* CsRbCaI4 in I4mm: DFT (LDA) reciprocal of the direction-averaged inverse hole effective mass 1.399 m_0
* rhombohedral AuSnAs in R3m, No. 160: DFT-PBEsol reciprocal of the direction-averaged inverse hole effective mass 0.222 m_0, GH 17.58 GPa, E_Hill 47.04 GPa, C11 58.82 GPa, C12 18.41 GPa
* rhombohedral Ga2AlB2N5 in R3m, No. 160: r2SCAN+rVV10+SOC reciprocal of the direction-averaged inverse hole effective mass 0.607 m_0
* rhombohedral BaGeF6 (barium hexafluorogermanate) in R-3, No. 148: DFT-r2SCAN reciprocal of the direction-averaged inverse hole effective mass 4.187 m_0, C11 37.21 GPa, C12 13.66 GPa, C13 8.39 GPa, C33 43.72 GPa
* tetragonal CsIn4Cl5 in I4/m, No. 87: rev-vdW-DF2 reciprocal of the direction-averaged inverse hole effective mass 0.774 m_0
* MgZnSn2As4 in I-4: TASK reciprocal of the direction-averaged inverse hole effective mass 0.215 m_0
* K2PdO2 in Cmc21: BLYP reciprocal of the direction-averaged inverse hole effective mass 2.631 m_0
* rhombohedral In2Al3As2Sb3 in R3m, No. 160: TASK reciprocal of the direction-averaged inverse hole effective mass 0.200 m_0
* CsIrSe2 in R-3m: DFT-r2SCAN reciprocal of the direction-averaged inverse hole effective mass 0.697 m_0
* trigonal SnSiSSe3 in P3m1, No. 156: r2SCAN+D3(BJ) reciprocal of the direction-averaged inverse hole effective mass 0.525 m_0
* orthorhombic NaKAuP in Ama2, No. 40: DFT-r2SCAN reciprocal of the direction-averaged inverse hole effective mass 0.754 m_0
* rhombohedral KSr2InBr6 in R3, No. 146: DFT-PBEsol reciprocal of the direction-averaged inverse hole effective mass 6.528 m_0, GH 5.27 GPa, E_Hill 14.44 GPa, C11 28.68 GPa, C12 19.09 GPa
* monoclinic Cd2GeO4 (cadmium orthogermanate) in C2/m, No. 12: EV93 reciprocal of the direction-averaged inverse hole effective mass 1.573 m_0
* monoclinic As3PS6 in Pm, No. 6: rVV10 (remark: doubtful) reciprocal of the direction-averaged inverse hole effective mass 0.650 m_0
* trigonal CaZn2As2 in P-3m1, No. 164, (0001)-plane biaxial strain: -3%, cell clamped out of plane: DFT-PBEsol reciprocal of the direction-averaged inverse hole effective mass 0.155 m_0, E_strained − E_unstrained 22.36 meV per atom, mean in-plane normal stress in the tension-positive convention -6.095 GPa
* tetragonal CsRbN3I in P4212, No. 90: DFT-PBEsol (remark: doubtful) reciprocal of the direction-averaged inverse hole effective mass 1.323 m_0